1. PtTaHfS6 (Cm, no. 8): r2SCAN+D3(BJ) lattice constant a 13.13 Å, lattice parameter b 3.522 Å, c 8.208 Å, ρ_calc 6.795 g/cm^3, average distance from each atom to its closest neighbor 2.424 Å, average distance between Hf and its 6 nearest neighbours 2.534 Å
2. GaCu2Y3Mg3 (P-62m, no. 189): DFT-r2SCAN lattice constant a 7.450 Å, c 4.095 Å
3. chalcopyrite cadmium tin arsenide (I-42d, no. 122): DFT-PBEsol lattice constant a 6.117 Å, c 11.96 Å [experimental value: a = 6.089, c = 11.925 Å (chalcopyrite, 298 K)]
4. AgCs2As (Cmcm, no. 63): DFT-r2SCAN lattice constant a 11.18 Å, lattice parameter b 8.185 Å, c 6.467 Å
5. In7AsSb6 (I-4m2, no. 119), Hg substitutional on In (Hg(In)) (site 2 of 4), substituted fraction x = 1/14: DFT-r2SCAN lattice constant a 4.573 Å, c 45.64 Å, mean distance between the dopant and its 4 nearest neighbours 2.800 Å, atomic volume change ΔΩ/Ω_0 -0.404 %
6. BaH2Ni3V2O10 (R-3m, no. 166), Au substitutional on Ni (Au(Ni)), substituted fraction x = 1/6: DFT-PBEsol (remark: not the ground state) lattice constant a 5.874 Å, c 20.55 Å, mean distance between the dopant and its 6 nearest neighbours 2.265 Å, atomic volume change ΔΩ/Ω_0 2.676 %
7. hexagonal yttrium indium oxide (P63cm, no. 185), Pd substitutional on In (Pd(In)), substituted fraction x = 1/6: DFT-HSE06 lattice constant a 6.287 Å, c 12.15 Å, mean distance between the dopant and its 5 nearest neighbours 2.068 Å, atomic volume change ΔΩ/Ω_0 -0.839 %
8. chalcopyrite-type CuPN2, Bi substitutional on P (Bi(P)), substituted fraction x = 1/8: DFT-HSE06 lattice constant a 4.538 Å, c 7.884 Å, mean distance between the dopant and its 4 nearest neighbours 2.053 Å, atomic volume change ΔΩ/Ω_0 5.670 %